Within G0W0@ωB97X-D3(BJ)//ωB97X-D3(BJ), gaseous WH2Cl2 (name: dichlorodihydridotungsten) (remark: not checked against measurements) is found to have an ionization energy of occupied level 7, counted from the highest, degenerate levels grouped of 12.7 eV, an ionization energy of occupied level 8, counted from the highest, degenerate levels grouped of 12.7 eV, an ionization energy of occupied level 9, counted from the highest, degenerate levels grouped of 13.0 eV, an ionization energy of occupied level 10, counted from the highest, degenerate levels grouped of 13.0 eV, an ionization energy of occupied level 11, counted from the highest, degenerate levels grouped of 13.3 eV and an ionization energy of occupied level 12, counted from the highest, degenerate levels grouped of 13.8 eV.
gaseous Si(OtBu)3 (name: tris(tert-butoxo)silicon) was studied in G0W0@ωB97X-D3(BJ)//ωB97X-D3(BJ) (remark: not checked against measurements), where its ionization energy of occupied level 7, counted from the highest, degenerate levels grouped equals 11.5 eV, its ionization energy of occupied level 8, counted from the highest, degenerate levels grouped equals 12.6 eV, its ionization energy of occupied level 9, counted from the highest, degenerate levels grouped equals 12.7 eV, its ionization energy of occupied level 10, counted from the highest, degenerate levels grouped equals 13.1 eV, its ionization energy of occupied level 11, counted from the highest, degenerate levels grouped equals 13.4 eV and its ionization energy of occupied level 12, counted from the highest, degenerate levels grouped equals 13.9 eV.
Within G0W0@ωB97X-D3(BJ)//ωB97X-D3(BJ), gaseous MoBr2(CO)3 (name: dibromotricarbonylmolybdenum) (remark: not checked against measurements; a ground state's spin is unsure) is found to have an ionization energy of occupied level 7, counted from the highest, degenerate levels grouped of 11.7 eV, an ionization energy of occupied level 8, counted from the highest, degenerate levels grouped of 12.3 eV, an ionization energy of occupied level 9, counted from the highest, degenerate levels grouped of 15.4 eV, an ionization energy of occupied level 10, counted from the highest, degenerate levels grouped of 15.8 eV, an ionization energy of occupied level 11, counted from the highest, degenerate levels grouped of 16.4 eV and an ionization energy of occupied level 12, counted from the highest, degenerate levels grouped of 17.1 eV.
gaseous MoCp(OMe) (name: (cyclopentadienyl)(methoxo)molybdenum) was studied in G0W0@ωB97X-D3(BJ)//ωB97X-D3(BJ) (remark: not checked against measurements), where its ionization energy of occupied level 7, counted from the highest, degenerate levels grouped equals 12.8 eV, its ionization energy of occupied level 8, counted from the highest, degenerate levels grouped equals 13.1 eV, its ionization energy of occupied level 9, counted from the highest, degenerate levels grouped equals 14.0 eV, its ionization energy of occupied level 10, counted from the highest, degenerate levels grouped equals 15.2 eV, its ionization energy of occupied level 11, counted from the highest, degenerate levels grouped equals 15.4 eV and its ionization energy of occupied level 12, counted from the highest, degenerate levels grouped equals 17.6 eV.
Within G0W0@ωB97X-D3(BJ)//ωB97X-D3(BJ), gaseous Zr(NMe2)4 (name: tetrakis(dimethylamido)zirconium (TDMAZ)) (remark: not checked against measurements) is found to have an ionization energy of occupied level 7, counted from the highest, degenerate levels grouped of 14.7 eV, an ionization energy of occupied level 8, counted from the highest, degenerate levels grouped of 15.1 eV, an ionization energy of occupied level 9, counted from the highest, degenerate levels grouped of 15.3 eV, an ionization energy of occupied level 10, counted from the highest, degenerate levels grouped of 15.7 eV, an ionization energy of occupied level 11, counted from the highest, degenerate levels grouped of 19.5 eV and an ionization energy of occupied level 12, counted from the highest, degenerate levels grouped of 22.5 eV.
Within G0W0@ωB97X-D3(BJ)//ωB97X-D3(BJ), gaseous AlCl(NCO) (name: chloro(isocyanato)aluminium) (remark: not checked against measurements) is found to have an ionization energy of occupied level 7, counted from the highest, degenerate levels grouped of 17.3 eV, an ionization energy of occupied level 8, counted from the highest, degenerate levels grouped of 18.6 eV, an ionization energy of occupied level 9, counted from the highest, degenerate levels grouped of 25.2 eV, an ionization energy of occupied level 10, counted from the highest, degenerate levels grouped of 28.9 eV and an ionization energy of occupied level 11, counted from the highest, degenerate levels grouped of 34.1 eV.
Within G0W0@ωB97X-D3(BJ)//ωB97X-D3(BJ), gaseous CoFCl (name: chlorofluorocobalt) (remark: not checked against measurements) is found to have an ionization energy of occupied level 7, counted from the highest, degenerate levels grouped of 14.5 eV, an ionization energy of occupied level 8, counted from the highest, degenerate levels grouped of 14.6 eV, an ionization energy of occupied level 9, counted from the highest, degenerate levels grouped of 15.6 eV, an ionization energy of occupied level 10, counted from the highest, degenerate levels grouped of 16.3 eV, an ionization energy of occupied level 11, counted from the highest, degenerate levels grouped of 17.0 eV and an ionization energy of occupied level 12, counted from the highest, degenerate levels grouped of 24.8 eV.
gaseous CFBrI2 (name: bromofluorodiiodomethane) was studied in G0W0@ωB97X-D3(BJ)//ωB97X-D3(BJ), where its ionization energy of occupied level 7, counted from the highest, degenerate levels grouped equals 13.1 eV, its ionization energy of occupied level 8, counted from the highest, degenerate levels grouped equals 13.3 eV, its ionization energy of occupied level 9, counted from the highest, degenerate levels grouped equals 16.9 eV and its ionization energy of occupied level 10, counted from the highest, degenerate levels grouped equals 17.4 eV.
Within G0W0@ωB97X-D3(BJ)//ωB97X-D3(BJ), gaseous PtOBr (name: bromooxoplatinum) (remark: not checked against measurements; a ground state's spin is unsure; spin-contaminated) is found to have an ionization energy of occupied level 7, counted from the highest, degenerate levels grouped of 11.5 eV, an ionization energy of occupied level 8, counted from the highest, degenerate levels grouped of 12.1 eV, an ionization energy of occupied level 9, counted from the highest, degenerate levels grouped of 12.2 eV, an ionization energy of occupied level 10, counted from the highest, degenerate levels grouped of 12.7 eV, an ionization energy of occupied level 11, counted from the highest, degenerate levels grouped of 13.1 eV and an ionization energy of occupied level 12, counted from the highest, degenerate levels grouped of 13.8 eV.
Within G0W0@ωB97X-D3(BJ)//ωB97X-D3(BJ), gaseous RhCp(C2H4)(CO) (name: carbonyl(cyclopentadienyl)(ethylene)rhodium) (remark: not checked against measurements) is found to have an ionization energy of occupied level 7, counted from the highest, degenerate levels grouped of 10.9 eV, an ionization energy of occupied level 8, counted from the highest, degenerate levels grouped of 12.7 eV, an ionization energy of occupied level 9, counted from the highest, degenerate levels grouped of 13.4 eV, an ionization energy of occupied level 10, counted from the highest, degenerate levels grouped of 13.7 eV, an ionization energy of occupied level 11, counted from the highest, degenerate levels grouped of 14.2 eV and an ionization energy of occupied level 12, counted from the highest, degenerate levels grouped of 14.5 eV.
Within G0W0@ωB97X-D3(BJ)//ωB97X-D3(BJ), gaseous MnCl(CO)3 (name: tricarbonylchloromanganese) (remark: not checked against measurements) is found to have an ionization energy of occupied level 7, counted from the highest, degenerate levels grouped of 16.8 eV, an ionization energy of occupied level 8, counted from the highest, degenerate levels grouped of 17.3 eV, an ionization energy of occupied level 9, counted from the highest, degenerate levels grouped of 19.4 eV, an ionization energy of occupied level 10, counted from the highest, degenerate levels grouped of 20.1 eV, an ionization energy of occupied level 11, counted from the highest, degenerate levels grouped of 24.2 eV and an ionization energy of occupied level 12, counted from the highest, degenerate levels grouped of 35.4 eV.
gaseous WSCl3 (name: trichlorosulfidotungsten) was studied in G0W0@ωB97X-D3(BJ)//ωB97X-D3(BJ) (remark: not checked against measurements), where its ionization energy of occupied level 7, counted from the highest, degenerate levels grouped equals 13.1 eV, its ionization energy of occupied level 8, counted from the highest, degenerate levels grouped equals 13.4 eV, its ionization energy of occupied level 9, counted from the highest, degenerate levels grouped equals 13.8 eV, its ionization energy of occupied level 10, counted from the highest, degenerate levels grouped equals 14.0 eV, its ionization energy of occupied level 11, counted from the highest, degenerate levels grouped equals 14.6 eV and its ionization energy of occupied level 12, counted from the highest, degenerate levels grouped equals 21.4 eV.
gaseous Si(allyl)F3 (name: (allyl)trifluorosilane) was studied in G0W0@ωB97X-D3(BJ)//ωB97X-D3(BJ), where its ionization energy of occupied level 7, counted from the highest, degenerate levels grouped equals 16.0 eV, its ionization energy of occupied level 8, counted from the highest, degenerate levels grouped equals 16.0 eV, its ionization energy of occupied level 9, counted from the highest, degenerate levels grouped equals 16.7 eV, its ionization energy of occupied level 10, counted from the highest, degenerate levels grouped equals 16.8 eV, its ionization energy of occupied level 11, counted from the highest, degenerate levels grouped equals 17.4 eV and its ionization energy of occupied level 12, counted from the highest, degenerate levels grouped equals 18.2 eV.
gaseous SiCl2(SMe2) (name: dichloro(dimethyl sulfide)silicon) was studied in G0W0@ωB97X-D3(BJ)//ωB97X-D3(BJ), where its ionization energy of occupied level 7, counted from the highest, degenerate levels grouped equals 12.8 eV, its ionization energy of occupied level 8, counted from the highest, degenerate levels grouped equals 13.4 eV, its ionization energy of occupied level 9, counted from the highest, degenerate levels grouped equals 14.0 eV, its ionization energy of occupied level 10, counted from the highest, degenerate levels grouped equals 15.4 eV, its ionization energy of occupied level 11, counted from the highest, degenerate levels grouped equals 15.8 eV and its ionization energy of occupied level 12, counted from the highest, degenerate levels grouped equals 15.8 eV.
gaseous GeMe(NH2) (name: amido(methyl)germanium) was studied in G0W0@ωB97X-D3(BJ)//ωB97X-D3(BJ) (remark: not checked against measurements), where its ionization energy of occupied level 7, counted from the highest, degenerate levels grouped equals 22.1 eV and its ionization energy of occupied level 8, counted from the highest, degenerate levels grouped equals 26.4 eV.
gaseous ZrCl3(OEt) (name: trichloro(ethoxo)zirconium) was studied in G0W0@ωB97X-D3(BJ)//ωB97X-D3(BJ) (remark: not checked against measurements), where its ionization energy of occupied level 7, counted from the highest, degenerate levels grouped equals 14.1 eV, its ionization energy of occupied level 8, counted from the highest, degenerate levels grouped equals 14.3 eV, its ionization energy of occupied level 9, counted from the highest, degenerate levels grouped equals 15.3 eV, its ionization energy of occupied level 10, counted from the highest, degenerate levels grouped equals 16.8 eV, its ionization energy of occupied level 11, counted from the highest, degenerate levels grouped equals 17.0 eV and its ionization energy of occupied level 12, counted from the highest, degenerate levels grouped equals 21.1 eV.